DFT results

| Formula | System | Functional | Remark | Bond distance R(O–Ir) [angstrom] | d(O–B_ads) [angstrom] |
|---|---|---|---|---|---|
| (2×2)-O_fcc/Ir(111) at θ_O = 0.25 | surface O atom (bonded to Ir, and to B of the adsorbate; 0.8 Å above the adsorbate-free surface's top heavy atom) beside reacted B2H6 (split into B2H4 (on Ir and O) and 2 × H (on Ir)), coverage 0.98 per nm² | r²SCAN+rVV10 | other products may be lower | 2.02 | 1.35 |